Calculated properties

formula	symmetry	functional	net magnetic moment [μB per atom]
AcAgO2	R-3m	r²SCAN	0.00
Ni3MnO6	R3	r²SCAN+U	0.10
Ag2ScRuO5	C2/m	r²SCAN	0.11
Nb4Mn2Ge	Cmmm	r²SCAN	0.00